We ran r2SCAN+rVV10 on a top Ga atom (originally bonded to 5 F) carrying 3 acac (the surface has 3 F fewer) on amorphous GaF3 (1.39 nm² cell) (remark: a state may be metastable; crowded by its periodic images; one site of one small amorphous model) and found that its net Bader charge on the Ga atom is 2.13 e, its total Bader charge on the ligands is -1.79 e, its distance the Ga atom is displaced outwards is 0.59 Å, its shortest Ga-surface bond distance, d_min is 1.94 Å and its remaining surface coordination of the Ga atom, ligands excluded is 2.

When Ga replacing Li (Ga(Li)) in ferroelectric LiTaO3 in R3c, #161 is calculated with r²SCAN, the QTAIM charge of the Ga atom with the defect in the +2 charge state is 2.01 e and the QTAIM charge of the Ga atom with the defect in the 0 charge state is 0.85 e.

When a neutral Ga atom on Al's site in H-covered AlN(0001) (H on three top atoms in four, 1.00 nm² cell) is calculated with r2SCAN+rVV10 (remark: charges from the smooth valence density), the Bader charge of the Ga atom (in the top atomic layer (a covered site)) is 1.41 e, the Bader charge of the Ga atom (in the top atomic layer (a threefold site)) is 1.55 e, the Bader charge of the Ga atom (in the third atomic layer) is 1.60 e and the Bader charge of the Ga atom (in the fifth atomic layer) is 1.60 e.

We ran r2SCAN+rVV10 on a top Ga atom (originally bonded to 3 F and 2 O) carrying 3 SCH3 (the surface has 3 F fewer) on F-terminated β-Ga2O3(010) (11.6 F/nm²) (1.37 nm² slab cell) (remark: a state may be metastable; the surface is metastable, as it has a lower form) and found that its net Bader charge on the Ga atom is 1.64 e, its total Bader charge on the ligands is -1.00 e, its distance the Ga atom is displaced outwards is 0.21 Å, its shortest Ga-surface bond distance, d_min is 1.90 Å and its remaining surface coordination of the Ga atom, ligands excluded is 2.